With PET-MAD-S 1.6 (machine-learned potential), we obtain for cubic ordered Cd0.25Hg0.75S (P-43m, cubic) a volume per atom of 26 Å3/atom.
With r2SCAN meta-GGA, we obtain for monoclinic Cd2Sn2AsBiSb2 (C2, monoclinic) a crystal density of 6.054 g/cm3, a nearest-neighbor distance averaged over all atoms of 2.728 Å, a lattice parameter a of 14.29 Å, a lattice parameter b of 6.500 Å, a cell parameter along the c axis of 6.530 Å and a β (conventional cell) of 116.5 °.
Calculations on orthorhombic Nb4MoSi (Cmmm, orthorhombic) with r2SCAN meta-GGA yield a volume per atom of 17 Å3/atom.
With DFT-LDA, we obtain for tetragonal VPd2Au (P4/mmm, tetragonal) (uniaxial ε_[100] = +1.5%, ε⊥ = 0) a near-Fermi-level density of states (DOS, window half-width ≈ 0.2 eV) of 0.887 states/eV per atom and a mean carrier speed at the Fermi energy of 4.096 10⁵ m/s.
With PET-MAD-S 1.6 (machine-learned potential), we obtain for rhombohedral RbLi2Bi (R-3m, rhombohedral) a formation energy of -0.6 eV/atom.
Calculations on orthorhombic Zn3Cd2In2S8 (F222, orthorhombic) (biaxially strained by -1.2% in the (001) plane) with DFT (PBEsol) yield a volume per atom of 22 Å3/atom.
Calculations on cubic IrGaGe (F-43m, cubic) (cell parameters taken from CoGaGe) with PBEsol+SOC yield a near-Fermi-level density of states (DOS, window half-width ≈ 0.2 eV) of 0.484 states/eV per atom and a mean carrier speed at the Fermi energy of 7.788 10⁵ m/s.
With PET-OMAD-S (machine-learned potential), we obtain for HgP2 (Pna21) a formation energy of 0.0 eV/atom.
With HSE06 hybrid DFT, we obtain for w-BN (P63mc) (remark: doubtful: it includes the strain energy of another functional's geometry) a formation energy of -1.3 eV/atom. As measured, it has a formation enthalpy of -262 kJ/mol (w-BN (wurtzitic), 298 K, derived from measured w-BN to h-BN transformation enthalpy, differential scanning calorimetry).
With DFT (PBEsol), we obtain for cubic Ta3NbCo4Ge4 (P-43m, cubic) (uniaxial strain ∥ [110]: +0.5%) a minimum optical phonon frequency ω_min at the Γ point (imaginary modes negative) of 120.1 cm-1.
Calculations on Cu2ZrP2 (P-3m1) (+4.5% uniaxial strain along [0001], other dimensions held) with HSE06 hybrid DFT yield a minimum optical phonon frequency ω_min at the Γ point (imaginary modes negative) of 104.5 cm-1.
Calculations on tetragonal NaErO2 (I4_1/amd, tetragonal) with r2SCAN meta-GGA yield a largest local magnetic moment (spin contribution) of 2.969 μB.